polar o-phase (Pca21) Hf₀.₅Zr₀.₅O₂ (111) layer between two grounded Ir (111) contacts, 6 cation planes thick, ordered alloy, fcc Ir strained to fit the film, abrupt single-domain model, polarization counted from cubic fluorite, polarized from bottom to top, with one O vacancy just under cation plane 2 from the bottom (by its place in the cubic fluorite), on a site that is fourfold in the bulk, one per 45 Å², neutral cell
functional: r²SCAN+rVV10
remark: not checked against measurements; includes a local reversal of the film's polarization
E_f(vacancy) (vs. O₂ at 0 K, uncorrected): 4.46 eV

a shorted capacitor of polar (Pca21) Hf0.5Zr0.5O2 (111) between Pt(111) electrodes, 6 cation planes thick, ordered alloy, fcc Pt strained to fit the film, abrupt single-domain model, polarization counted from cubic fluorite, polarized from bottom to top, with one O vacancy just above cation plane 5 from the bottom (by its place in the cubic fluorite), on a site that is fourfold in the bulk, one per 45 Å², neutral cell
functional: RPBE on r²SCAN+rVV10 geometries
remark: not checked against measurements; an electrode reconstructed
E_f(vacancy) (vs. O₂ at 0 K, uncorrected): 4.53 eV

a shorted capacitor of wurtzite AlN (0001) between O-ended IrO2(101) electrodes, 8 cation planes thick, rutile IrO2 strained to fit the film, single domain, polarized from bottom to top, with one N vacancy in the outermost layer at the top interface, one per 50 Å², neutral cell
functional: PBEsol with a finer k-mesh on r²SCAN+rVV10 geometries
remark: not checked against measurements; an electrode reconstructed
E_f(vacancy) (vs. N₂ at 0 K, uncorrected): 3.19 eV